Simulation summary

r2SCAN+rVV10 predicts that MgAl2O4(111) deposited on MgGeN2(010) has a work of separation of 2.31 J m-2, a shortest film–substrate distance of 1.83 angstrom and an interface dipole Δ of -0.92 eV. r2SCAN+rVV10 predicts that TlBiS2(0001) deposited on tetragonal HfO2(101) has a work of separation of 0.26 J m-2, a shortest film–substrate distance of 2.71 angstrom and an interface dipole Δ of -0.41 eV. r2SCAN+rVV10 gives Cs2PtC2(10-10) deposited on GeS(001) a work of separation of 0.43 J m-2, a shortest film–substrate distance of 2.48 angstrom and an interface dipole Δ of -2.79 eV. r2SCAN+rVV10 gives Sr(0001) deposited on La2Pd2O5(110) (remark: this method failed a lab check: work of separation) a work of separation of 3.09 J m-2.